DFT results

Sr₂VN₃ in Cmcm, no. 63 was studied in r²SCAN shifted to the HSE06 gap, where its calculated onset energy in excess of the band gap E_g equals 0.12 eV, its direct optical absorption onset E_onset at 10 μm⁻¹ equals 2.74 eV, its α at 589 nm (direct transitions only) equals 9.4 per μm and its ideal solar cell efficiency for a 0.5 μm thick absorber with direct absorption only equals 22.4 %. Within r²SCAN+rVV10, C13H9BrN4 in Cc is found to have a ⟨q_Bader⟩(C) of 0.09 e, a ⟨q_Bader⟩(H) of 0.08 e, a ⟨q_Bader⟩(N) of -0.45 e and a ⟨q_Bader⟩(Br) of -0.09 e. Within r2SCAN meta-GGA, HfZrPd₂Cu₂Ga₂ in P4̄m2, no. 115 is found to have a frequency of the uppermost Cu NQR line of 1.31 MHz. Within r2SCAN meta-GGA, Y₃Mg₃AgGa₂ in P6̄2m, no. 189 is found to have an Im ε_inter at ħω = 0.5 eV of 55, an Im ε_inter at ħω = 0.75 eV of 38, an Im ε_inter at ħω = 1 eV of 26, an Im ε_inter at ħω = 1.25 eV of 27, an Im ε_inter at ħω = 1.5 eV of 27 and an Im ε_inter at ħω = 2 eV of 22. CsUVCl₆ in P312, no. 149 was studied in r²SCAN+U+rVV10, where its atomic volume equals 34 Å3/atom. Within r2SCAN meta-GGA, SrGa2P2 in P63/mmc is found to have an atomic volume of 22 Å3/atom. NiRhPt₆ in P4/mmm, no. 123 was studied in r2SCAN meta-GGA, where its calculated energy band gap equals 0.0 eV. Within r2SCAN meta-GGA, La₁₀Ge₃Sb₃ in P6̄2m, no. 189 is found to have a calculated energy band gap of 0.0 eV. ErAgPb in P6̄2m, no. 189 was studied in r2SCAN meta-GGA, where its Pb 6p electron count per atom (filled states) equals 3.3 and its barycentre of the filled part of the Pb 6p band referenced to the Fermi energy equals -2.68 eV. BaMg9Ga2 in I41/amd was studied in r2SCAN meta-GGA, where its mean Bader atomic volume of barium equals 31.7 Å³, its mean Bader atomic volume of magnesium equals 15.4 Å³ and its mean Bader atomic volume of gallium equals 56.0 Å³. Within r2SCAN meta-GGA, Y₃InN₂ in P6₃/mmc, no. 194 is found to have a formation energy per atom of -1.5 eV per atom. C₂₀H₃₂MnN₆O₁₂ in P1̄, no. 2 was studied in r²SCAN+rVV10, where its atomic volume equals 9 Å3/atom. K₂CaZn₂Se₄ in C2/m, no. 12 was studied in r²SCAN+rVV10, where its size of the Ca NMR quadrupolar coupling C_Q equals 3.31 MHz, its frequency of the uppermost Ca NQR line equals 0.709 MHz, its V_zz at the Zn nucleus equals -3.65 ×10²¹ V/m², its EFG asymmetry parameter η at the Zn site equals 0.32, its size of the Zn NMR quadrupolar coupling C_Q equals 10.8 MHz and its frequency of the uppermost Zn NQR line equals 3.16 MHz. InPS₄ in I4̄, no. 82 was studied in r2SCAN meta-GGA, where its ab-plane hole mass equals 1.2 m0 and its hole effective mass along [001] equals 0.82 m0. Within HSE06 hybrid DFT, Cs₂SnAs₂O₆ in P3̄m1, no. 164 is found to have a calculated energy band gap of 3.7 eV. Within r2SCAN meta-GGA, V₅W₂Cr₂ in P1̄, no. 2 is found to have a calculated band-gap energy (incl. SOC) of 0.00 eV.